{"compound": "ZrBa6O8", "space_group": "Fm-3m", "system": "element: O", "method": "r2SCAN, with a core hole", "average O 1s binding energy (core-hole method) [eV]": 527.30, "span of 1s XPS binding energies over all oxygen sites [eV]": 0.04}